Calculated properties

Within GFN1-xTB (tight binding), In5As4Sb (R3m) (+1.5% strain along [11-20], no Poisson relaxation) is found to have an energy relative to the unstrained cell of -0.553 meV/atom and a uniaxial stress, positive in tension of 1.571 GPa.

In4SeS3 (Cm) ((100) biaxial strain, ε = -1%) was studied in rVV10, where its energy relative to the unstrained cell equals 1.415 meV/atom and its mean in-plane stress, positive in tension equals -0.814 GPa.

Within PET-MAD-S 1.6 (machine-learned potential), GaAl2As3 (I-4m2) (uniaxial strain ε = +2% along [001]) is found to have an energy relative to the unstrained cell of 2.083 meV/atom and a uniaxial stress, positive in tension of 1.479 GPa.

B2 IrAl (Pm-3m) (-2.25% strain along [001], no Poisson relaxation) was studied in PET-OMat-S (machine-learned potential), where its energy relative to the unstrained cell equals 7.846 meV/atom and its uniaxial stress, positive in tension equals -8.639 GPa.